Computed values

MnFeAl12 [Amm2], neutral point defect H_i, vs. pure elements, 28 atoms/cell
functional: PET-OMat-S (machine-learned potential)
E_f: 0.3 eV

Rb2MgFeH6 [P-3m1], neutral point defect V_H, 60-atom simulation cell
functional: B1WC
net μ_spin per cell: 1 μB

SrLaCoH6(110) surface [F-43m], film thickness 10.3 Å
functional: rMS-RPBEl
remark: doubtful
vacuum work function: 2.7 eV

Au5Cu6Zn [Immm], (001) surface, 17.7 Å film
functional: r2SCAN+D4
remark: doubtful
density of states N(E) averaged over approximately EF ± 0.2 eV: 0.304 states/eV per atom

Sc2ZrIr9 [P4/mmm], neutral N interstitial, 24-atom cell, from the pure elements
functional: HSE06
remark: doubtful: it includes the strain energy of another functional's geometry
E_f: 0.6 eV

Cu4Zn3Al2 [P-3m1], (10-10) surface, 14.3 Å film
functional: LDA
remark: doubtful: the cells may differ in a second way, such as a distortion that only some of them made, so their differences needn't come from the stated change
density of states N(E) averaged over approximately EF ± 0.2 eV: 0.298 states/eV per atom

TaCu2 [P6/mmm]
functional: r2SCAN
mean atomic volume: 13 Å³ per atom

Mn2Rh3Ge(010) surface [Cmmm], film thickness 19.2 Å
functional: PBEsol
vacuum work function: 4.7 eV

SrCaZn2Sn2(11-20) surface [P3m1], film thickness 4.7 Å
functional: PBEsol
theoretical band gap: 0.2 eV

TaAsO5 [P4/n]
functional: r2SCAN+D3(BJ)
theoretical band gap: 4.1 eV

FeCu8(100) surface [I4/mmm], film thickness 7.6 Å
functional: optB88-vdW
remark: not the ground state
density of states N(E) averaged over approximately EF ± 0.2 eV: 0.733 states/eV per atom
largest atomic spin magnetic moment: 2.701 μB

Ga2Al3P2Sb3 [R3m], neutral point defect V_Ga (site 1 of 2), 40-atom simulation cell
functional: LDA
remark: doubtful
net μ_spin per cell: 0.003 μB
largest atomic spin magnetic moment: 0.001 μB